* SrHI [P4/nmm, No. 129], sheet, 2L: HISS calculated E<sub>g</sub> (direct) 5.190 eV
* Sc<sub>2</sub>Te<sub>3</sub> [R-3, No. 148], (11-20) surface plane, 3.5 Å thick film: HSEsol calculated E<sub>g</sub> (direct) 1.586 eV
* AgInTiS<sub>3</sub> [Cmcm, No. 63], (0 1 0) surface plane, 22.7 Å thick film: r²SCAN (remark: doubtful: the gap is so narrow that the bands may be crossed or inverted) calculated E<sub>g</sub> (direct) 0.020 eV
* MgRuO<sub>4</sub>, (001) film, ~8 Å thick ({101} of the parent tetragonal lattice): HSE06 (remark: doubtful) calculated E<sub>g</sub> (direct) 0.544 eV
* Zn2ZrF8 [C2/m], (100) surface, 9.4 Å film: vdW-DF3-opt2 calculated E<sub>g</sub> (direct) 4.867 eV
* MgCdZnSe<sub>3</sub> [P6<sub>3</sub>mc, No. 186], (10-10) surface plane, 7.2 Å thick film: HSE06 calculated E<sub>g</sub> (direct) 2.652 eV
* NaIO<sub>3</sub> [Pnma, No. 62], (1 0 0) surface plane, 12.8 Å thick film: r²SCAN calculated E<sub>g</sub> (direct) 3.963 eV
* K<sub>3</sub>F<sub>2</sub>Br [Immm, No. 71], (1 0 0) surface plane, 8.5 Å thick film: HSEsol calculated E<sub>g</sub> (direct) 4.917 eV